crystal & case & method & remark & initial-state In 1s core-level binding energy shift relative to the In average in the defect-free film [eV] & ΔE$_B$(In 1s, initial state) with respect to the same site in the defect-free cell [eV] \\
\hline
amorphous In-Ga-Zn-O (In:Ga:Zn = 5:1:3) & In atom (bonded to 5 O; 2.84 Å from the defect) at an O vacancy holding one H (charge +1; as H on metal; the missing O was bonded to 3 In and 1 Zn; nearest metals Zn at 1.9 Å, In at 2.1 Å, In at 2.2 Å, In at 2.8 Å and Zn at 3.0 Å) & r²SCAN & not checked against measurements; a learned potential made the glass; without the cell's charged background, about 0.2 eV higher per unit of positive charge; with the core hole its sign may differ & 0.28 & 0.21 \\
amorphous indium-gallium oxide (2:1 In:Ga) & In atom (bonded to 6 O; 3.57 Å from the defect) at an O vacancy (charge 0; the missing O was bonded to 4 In; nearest metals In at 1.6 Å, In at 2.2 Å, In at 2.2 Å, In at 2.6 Å and In at 3.6 Å) & r²SCAN & not checked against measurements; a learned potential made the glass; with the core hole its sign may differ & -0.31 & 0.21 \\
amorphous indium-zinc oxide (5:1 In:Zn) & In atom (bonded to 5 O and 1 H; to 5 O without the defect; 2.24 Å from the defect) at an O vacancy holding one H (charge +1; as H on metal; the missing O was bonded to 3 In; nearest metals In at 2.0 Å, In at 2.0 Å, In at 2.2 Å, Zn at 3.3 Å and In at 3.6 Å) & r²SCAN & not checked against measurements; a learned potential made the glass; without the cell's charged background, about 0.2 eV higher per unit of positive charge; with the core hole its sign may differ & 0.93 & 0.71 \\
amorphous In-Ga-Zn-O (In:Ga:Zn = 5:1:6) & In atom (bonded to 6 O; 2.82 Å from the defect) at interstitial H (charge +1; as a hydroxyl; nearest metals Zn at 2.2 Å, In at 2.5 Å, Zn at 2.5 Å, In at 2.5 Å and In at 2.6 Å) & r²SCAN & not checked against measurements; a learned potential made the glass; without the cell's charged background, about 0.2 eV higher per unit of positive charge; with the core hole its sign may differ & -0.21 & 0.32 \\
amorphous In-Ga-Zn oxide (In:Ga:Zn = 3:1:1) & In atom (with a share of the trapped electrons; neighbours O at 2.15, 2.18, 2.23, 2.53 and 2.65 Å; nearest metal Zn at 3.13 Å; 1.75 Å from the defect) at an O vacancy (charge 0; the missing O was bonded to 2 In and 2 Zn; nearest metals In at 1.6 Å, In at 1.8 Å, Zn at 2.3 Å, Zn at 2.5 Å and Zn at 3.2 Å) & r²SCAN & not checked against measurements; a learned potential made the glass; includes a lasting rearrangement of the glass; with the core hole its sign may differ & 0.60 & 0.22 \\
amorphous In-Ga-Zn-O (In:Ga:Zn = 2:3:1) & In atom (bonded to 6 O; 3.49 Å from the defect) at an O vacancy holding two H (charge 0; as two H on metals; the missing O was bonded to 1 In, 2 Ga and 1 Zn; nearest metals Ga at 2.0 Å, Ga at 2.2 Å, In at 2.3 Å, Zn at 2.8 Å and Ga at 3.4 Å) & r²SCAN & not checked against measurements; a learned potential made the glass; with the core hole its sign may differ & -0.42 & -0.05 \\
amorphous In-Ga oxide (In:Ga = 3:1) & In atom (bonded to 6 O and 1 H; to 6 O without the defect; 2.14 Å from the defect) at an O vacancy holding one H (charge +1; as H on metal; the missing O was bonded to 3 In and 1 Ga; nearest metals In at 2.1 Å, Ga at 2.2 Å, In at 2.2 Å, In at 2.5 Å and In at 3.4 Å) & r²SCAN & not checked against measurements; a learned potential made the glass; without the cell's charged background, about 0.2 eV higher per unit of positive charge; with the core hole its sign may differ & 0.36 & 0.39 \\
amorphous indium-zinc oxide (1:2 In:Zn) & In atom (with a share of the trapped electrons; neighbours O at 2.13, 2.18, 2.26 and 2.29 Å; nearest metal In at 3.02 Å; 2.2 Å from the defect) at an O vacancy holding one H (charge -1; as H on metal; the missing O was bonded to 3 In and 1 Zn; nearest metals In at 2.2 Å, In at 2.2 Å, Zn at 2.3 Å, In at 2.3 Å and In at 3.1 Å) & r²SCAN & not checked against measurements; a learned potential made the glass; it may ionize in a larger cell; metals trap two of the electrons, and in HSE06 such forms are almost never as stable as charge +1; without the cell's charged background, about 0.2 eV higher per unit of positive charge; with the core hole its sign may differ & 0.16 & 0.13 \\
amorphous In-Ga oxide (In:Ga = 1:1) & In atom (bonded to 5 O; 3.89 Å from the defect) at interstitial H (charge +1; as a hydroxyl; nearest metals Ga at 2.3 Å, Ga at 2.4 Å, Ga at 2.7 Å, Ga at 2.8 Å and In at 2.9 Å) & r²SCAN & not checked against measurements; a learned potential made the glass; without the cell's charged background, about 0.2 eV higher per unit of positive charge; with the core hole its sign may differ & -0.33 & 0.09 \\
amorphous In-Ga-Zn-O (In:Ga:Zn = 3:2:1) & In atom (bonded to 5 O; to 6 O without the defect; 2.97 Å from the defect) at an O vacancy with two H 2.1 and 4.1 Å away (charge +2; as one H on metal and a hydroxyl; the missing O was bonded to 1 In and 2 Ga; the metals nearest to the vacant site are Ga at 2.4 Å, In at 2.5 Å, Ga at 2.6 Å, In at 3.2 Å and In at 3.3 Å) & r²SCAN & not checked against measurements; a learned potential made the glass; without the cell's charged background, about 0.2 eV higher per unit of positive charge; with the core hole its sign may differ & 0.66 & 0.48 \\
amorphous indium-zinc oxide (1:1 In:Zn) & In atom (bonded to 6 O; 3.93 Å from the defect) at an O vacancy (charge +2; the missing O was bonded to 1 In and 2 Zn; nearest metals Zn at 2.0 Å, In at 2.1 Å, Zn at 2.4 Å, Zn at 3.4 Å and Zn at 3.4 Å) & r²SCAN & not checked against measurements; a learned potential made the glass; includes a lasting rearrangement of the glass; without the cell's charged background, about 0.2 eV higher per unit of positive charge; with the core hole its sign may differ & -0.27 & 0.15 \\
amorphous In-Ga-Zn oxide (In:Ga:Zn = 4:1:1) & In atom (bonded to 6 O; 3.22 Å from the defect) at interstitial H (charge +1; as a hydroxyl; nearest metals In at 2.4 Å, In at 2.6 Å, In at 2.7 Å, Ga at 2.8 Å and Ga at 2.8 Å) & r²SCAN & not checked against measurements; a learned potential made the glass; includes a lasting rearrangement of the glass; without the cell's charged background, about 0.2 eV higher per unit of positive charge; with the core hole its sign may differ & -0.18 & 0.34 \\
amorphous In-Ga-Zn-O (In:Ga:Zn = 10:1:1) & In atom (neighbours O at 2.05, 2.07, 2.08 and 2.13 Å; nearest metal In at 3.19 Å; 2.28 Å from the defect) at an O vacancy (charge +2; the missing O was bonded to 4 In; nearest metals In at 2.3 Å, In at 2.5 Å, In at 2.5 Å, In at 3.1 Å and In at 3.6 Å) & r²SCAN & not checked against measurements; a learned potential made the glass; without the cell's charged background, about 0.2 eV higher per unit of positive charge; with the core hole its sign may differ & 0.76 & 0.76 \\
amorphous In2O3 & In atom (bonded to 5 O; to 6 O without the defect; 2.54 Å from the defect) at an O vacancy (charge 0; the missing O was bonded to 4 In; nearest metals In at 2.0 Å, In at 2.2 Å, In at 2.5 Å, In at 2.5 Å and In at 3.4 Å) & r²SCAN & not checked against measurements; a learned potential made the glass; it may ionize in a larger cell; with the core hole its sign may differ & 0.18 & 0.42 \\
amorphous InGaZnO4 & In atom (bonded to 5 O; 3.81 Å from the defect) at an O vacancy with one H 2.6 Å away (charge -1; as H on metal; the missing O was bonded to 1 In, 1 Ga and 1 Zn; the metals nearest to the vacant site are In at 1.5 Å, Ga at 1.6 Å, Ga at 2.6 Å, Ga at 3.5 Å and Ga at 3.6 Å) & r²SCAN & not checked against measurements; a learned potential made the glass; the structure isn't a minimum in HSE06; metals trap two of the electrons, and in HSE06 such forms are almost never as stable as charge +1; without the cell's charged background, about 0.2 eV higher per unit of positive charge; with the core hole its sign may differ & 0.10 & 0.01 \\
amorphous In-Ga-Zn-O (In:Ga:Zn = 1:4:1) & In atom (bonded to 6 O; 3.37 Å from the defect) at an O vacancy holding one H (charge -1; as H on metal; the missing O was bonded to 1 In, 1 Ga and 2 Zn; nearest metals Zn at 1.9 Å, Zn at 2.0 Å, Ga at 2.2 Å, In at 2.2 Å and Ga at 3.4 Å) & r²SCAN & not checked against measurements; a learned potential made the glass; metals trap two of the electrons, and in HSE06 such forms are almost never as stable as charge +1; includes a lasting rearrangement of the glass; without the cell's charged background, about 0.2 eV higher per unit of positive charge; with the core hole its sign may differ & 0.25 & -0.05 \\
amorphous indium-zinc oxide (2:1 In:Zn) & In atom (bonded to 5 O; 3.95 Å from the defect) at an O vacancy holding one H (charge +1; as H on metal; the missing O was bonded to 3 In and 1 Zn; nearest metals Zn at 2.0 Å, In at 2.1 Å, In at 2.2 Å, In at 2.8 Å and In at 3.5 Å) & r²SCAN & not checked against measurements; a learned potential made the glass; without the cell's charged background, about 0.2 eV higher per unit of positive charge; with the core hole its sign may differ & -0.29 & -0.03 \\
amorphous indium-zinc oxide (1:5 In:Zn) & In atom (bonded to 5 O; to 6 O without the defect; 2.56 Å from the defect) at an O vacancy (charge +2; the missing O was bonded to 1 In and 3 Zn; nearest metals Zn at 2.0 Å, Zn at 2.2 Å, Zn at 2.5 Å, In at 2.6 Å and In at 3.3 Å) & r²SCAN & not checked against measurements; a learned potential made the glass; without the cell's charged background, about 0.2 eV higher per unit of positive charge; with the core hole its sign may differ & 0.26 & 0.49 \\